When gaseous Ga(SMe)3 (name: tris(methanethiolato)gallium) is calculated with G0W0@ωB97X-D3(BJ)//ωB97X-D3(BJ) (remark: not checked against measurements), the vertical ionization energy from occupied level 8 (counted from the HOMO, degenerate levels as one) is 15.5 eV, the vertical ionization energy from occupied level 9 (counted from the HOMO, degenerate levels as one) is 20.0 eV, the vertical ionization energy from occupied level 10 (counted from the HOMO, degenerate levels as one) is 20.5 eV, the vertical ionization energy from occupied level 11 (counted from the HOMO, degenerate levels as one) is 24.1 eV, the vertical ionization energy from occupied level 12 (counted from the HOMO, degenerate levels as one) is 24.3 eV and the vertical ionization energy from occupied level 13 (counted from the HOMO, degenerate levels as one) is 26.3 eV.
We ran G0W0@ωB97X-D3(BJ)//ωB97X-D3(BJ) on gaseous ZnCpCl (name: chloro(cyclopentadienyl)zinc) (remark: not checked against measurements) and found that its vertical ionization energy from occupied level 8 (counted from the HOMO, degenerate levels as one) is 17.5 eV, its vertical ionization energy from occupied level 9 (counted from the HOMO, degenerate levels as one) is 18.4 eV, its vertical ionization energy from occupied level 10 (counted from the HOMO, degenerate levels as one) is 18.6 eV, its vertical ionization energy from occupied level 11 (counted from the HOMO, degenerate levels as one) is 23.1 eV, its vertical ionization energy from occupied level 12 (counted from the HOMO, degenerate levels as one) is 24.0 eV and its vertical ionization energy from occupied level 13 (counted from the HOMO, degenerate levels as one) is 27.7 eV.
We ran G0W0@ωB97X-D3(BJ)//ωB97X-D3(BJ) on gaseous In(hmds) (name: (bis(trimethylsilyl)amido)indium) (remark: not checked against measurements) and found that its vertical ionization energy from occupied level 8 (counted from the HOMO, degenerate levels as one) is 13.4 eV, its vertical ionization energy from occupied level 9 (counted from the HOMO, degenerate levels as one) is 13.9 eV, its vertical ionization energy from occupied level 10 (counted from the HOMO, degenerate levels as one) is 14.2 eV, its vertical ionization energy from occupied level 11 (counted from the HOMO, degenerate levels as one) is 14.5 eV, its vertical ionization energy from occupied level 12 (counted from the HOMO, degenerate levels as one) is 14.9 eV and its vertical ionization energy from occupied level 13 (counted from the HOMO, degenerate levels as one) is 16.0 eV.
When gaseous SnMe3(NMe2) (name: (dimethylamido)trimethyltin) is calculated with G0W0@ωB97X-D3(BJ)//ωB97X-D3(BJ) (remark: not checked against measurements), the vertical ionization energy from occupied level 8 (counted from the HOMO, degenerate levels as one) is 14.5 eV, the vertical ionization energy from occupied level 9 (counted from the HOMO, degenerate levels as one) is 14.8 eV, the vertical ionization energy from occupied level 10 (counted from the HOMO, degenerate levels as one) is 15.1 eV, the vertical ionization energy from occupied level 11 (counted from the HOMO, degenerate levels as one) is 16.1 eV, the vertical ionization energy from occupied level 12 (counted from the HOMO, degenerate levels as one) is 19.7 eV and the vertical ionization energy from occupied level 13 (counted from the HOMO, degenerate levels as one) is 21.9 eV.
We ran G0W0@ωB97X-D3(BJ)//ωB97X-D3(BJ) on gaseous ZnEt2(OMe2) (name: (dimethyl ether)diethylzinc) (remark: not checked against measurements) and found that its vertical ionization energy from occupied level 8 (counted from the HOMO, degenerate levels as one) is 13.9 eV, its vertical ionization energy from occupied level 9 (counted from the HOMO, degenerate levels as one) is 13.9 eV, its vertical ionization energy from occupied level 10 (counted from the HOMO, degenerate levels as one) is 14.0 eV, its vertical ionization energy from occupied level 11 (counted from the HOMO, degenerate levels as one) is 14.4 eV, its vertical ionization energy from occupied level 12 (counted from the HOMO, degenerate levels as one) is 14.5 eV and its vertical ionization energy from occupied level 13 (counted from the HOMO, degenerate levels as one) is 14.8 eV.
We ran G0W0@ωB97X-D3(BJ)//ωB97X-D3(BJ) on gaseous GaH(NH2)2 (name: diamidohydridogallium) (remark: not checked against measurements) and found that its vertical ionization energy from occupied level 8 (counted from the HOMO, degenerate levels as one) is 25.4 eV, its vertical ionization energy from occupied level 9 (counted from the HOMO, degenerate levels as one) is 25.9 eV, its vertical ionization energy from occupied level 10 (counted from the HOMO, degenerate levels as one) is 26.6 eV and its vertical ionization energy from occupied level 11 (counted from the HOMO, degenerate levels as one) is 26.7 eV.
When gaseous GaMe2(OAc) (name: (acetato)dimethylgallium) is calculated with G0W0@ωB97X-D3(BJ)//ωB97X-D3(BJ) (remark: not checked against measurements), the vertical ionization energy from occupied level 8 (counted from the HOMO, degenerate levels as one) is 16.2 eV, the vertical ionization energy from occupied level 9 (counted from the HOMO, degenerate levels as one) is 16.5 eV, the vertical ionization energy from occupied level 10 (counted from the HOMO, degenerate levels as one) is 18.6 eV, the vertical ionization energy from occupied level 11 (counted from the HOMO, degenerate levels as one) is 21.8 eV, the vertical ionization energy from occupied level 12 (counted from the HOMO, degenerate levels as one) is 22.1 eV and the vertical ionization energy from occupied level 13 (counted from the HOMO, degenerate levels as one) is 24.4 eV.
When gaseous SnCl(NH2)3 (name: triamidochlorotin) is calculated with G0W0@ωB97X-D3(BJ)//ωB97X-D3(BJ) (remark: not checked against measurements), the vertical ionization energy from occupied level 8 (counted from the HOMO, degenerate levels as one) is 26.4 eV and the vertical ionization energy from occupied level 9 (counted from the HOMO, degenerate levels as one) is 26.9 eV.
When gaseous TeCl(NH2) (name: amidochlorotellurium) is calculated with G0W0@ωB97X-D3(BJ)//ωB97X-D3(BJ) (remark: not checked against measurements), the vertical ionization energy from occupied level 8 (counted from the HOMO, degenerate levels as one) is 19.8 eV, the vertical ionization energy from occupied level 9 (counted from the HOMO, degenerate levels as one) is 24.9 eV and the vertical ionization energy from occupied level 10 (counted from the HOMO, degenerate levels as one) is 27.4 eV.
We ran G0W0@ωB97X-D3(BJ)//ωB97X-D3(BJ) on gaseous GeF4(NH3) (name: amminetetrafluorogermanium) (remark: not checked against measurements) and found that its vertical ionization energy from occupied level 8 (counted from the HOMO, degenerate levels as one) is 20.1 eV, its vertical ionization energy from occupied level 9 (counted from the HOMO, degenerate levels as one) is 30.5 eV, its vertical ionization energy from occupied level 10 (counted from the HOMO, degenerate levels as one) is 36.1 eV and its vertical ionization energy from occupied level 11 (counted from the HOMO, degenerate levels as one) is 36.9 eV.
When gaseous Al(O2CH)3 (name: tris(formato)aluminium) is calculated with G0W0@ωB97X-D3(BJ)//ωB97X-D3(BJ) (remark: not checked against measurements), the vertical ionization energy from occupied level 8 (counted from the HOMO, degenerate levels as one) is 17.8 eV, the vertical ionization energy from occupied level 9 (counted from the HOMO, degenerate levels as one) is 17.9 eV, the vertical ionization energy from occupied level 10 (counted from the HOMO, degenerate levels as one) is 21.1 eV, the vertical ionization energy from occupied level 11 (counted from the HOMO, degenerate levels as one) is 21.7 eV, the vertical ionization energy from occupied level 12 (counted from the HOMO, degenerate levels as one) is 31.1 eV and the vertical ionization energy from occupied level 13 (counted from the HOMO, degenerate levels as one) is 34.7 eV.
We ran G0W0@ωB97X-D3(BJ)//ωB97X-D3(BJ) on gaseous InH3(NHMe2) (name: (dimethylamine)trihydridoindium) (remark: not checked against measurements) and found that its vertical ionization energy from occupied level 8 (counted from the HOMO, degenerate levels as one) is 16.9 eV, its vertical ionization energy from occupied level 9 (counted from the HOMO, degenerate levels as one) is 17.9 eV, its vertical ionization energy from occupied level 10 (counted from the HOMO, degenerate levels as one) is 22.0 eV, its vertical ionization energy from occupied level 11 (counted from the HOMO, degenerate levels as one) is 23.3 eV, its vertical ionization energy from occupied level 12 (counted from the HOMO, degenerate levels as one) is 24.0 eV and its vertical ionization energy from occupied level 13 (counted from the HOMO, degenerate levels as one) is 29.6 eV.
We ran G0W0@ωB97X-D3(BJ)//ωB97X-D3(BJ) on gaseous MgCp(vinyl) (name: (cyclopentadienyl)(vinyl)magnesium) (remark: not checked against measurements) and found that its vertical ionization energy from occupied level 8 (counted from the HOMO, degenerate levels as one) is 17.6 eV, its vertical ionization energy from occupied level 9 (counted from the HOMO, degenerate levels as one) is 17.9 eV, its vertical ionization energy from occupied level 10 (counted from the HOMO, degenerate levels as one) is 18.1 eV, its vertical ionization energy from occupied level 11 (counted from the HOMO, degenerate levels as one) is 22.6 eV, its vertical ionization energy from occupied level 12 (counted from the HOMO, degenerate levels as one) is 23.1 eV and its vertical ionization energy from occupied level 13 (counted from the HOMO, degenerate levels as one) is 27.1 eV.
When gaseous Sn(SiMe3)Cl3 (name: trichloro(trimethylsilyl)tin) is calculated with G0W0@ωB97X-D3(BJ)//ωB97X-D3(BJ) (remark: not checked against measurements), the vertical ionization energy from occupied level 8 (counted from the HOMO, degenerate levels as one) is 14.7 eV, the vertical ionization energy from occupied level 9 (counted from the HOMO, degenerate levels as one) is 15.2 eV, the vertical ionization energy from occupied level 10 (counted from the HOMO, degenerate levels as one) is 15.9 eV, the vertical ionization energy from occupied level 11 (counted from the HOMO, degenerate levels as one) is 17.3 eV, the vertical ionization energy from occupied level 12 (counted from the HOMO, degenerate levels as one) is 22.9 eV and the vertical ionization energy from occupied level 13 (counted from the HOMO, degenerate levels as one) is 23.8 eV.
When gaseous GaMe2(OCH2CF3) (name: dimethyl(2,2,2-trifluoroethoxo)gallium) is calculated with G0W0@ωB97X-D3(BJ)//ωB97X-D3(BJ) (remark: not checked against measurements), the vertical ionization energy from occupied level 8 (counted from the HOMO, degenerate levels as one) is 15.1 eV, the vertical ionization energy from occupied level 9 (counted from the HOMO, degenerate levels as one) is 15.2 eV, the vertical ionization energy from occupied level 10 (counted from the HOMO, degenerate levels as one) is 15.5 eV, the vertical ionization energy from occupied level 11 (counted from the HOMO, degenerate levels as one) is 15.9 eV, the vertical ionization energy from occupied level 12 (counted from the HOMO, degenerate levels as one) is 16.6 eV and the vertical ionization energy from occupied level 13 (counted from the HOMO, degenerate levels as one) is 16.8 eV.